| Compound | Symmetry | Functional | Computed energy gap [eV] |
|---|---|---|---|
| YFeI | P6_3/mmc, no. 194 | hybrid DFT (HSE06) | 0.00 |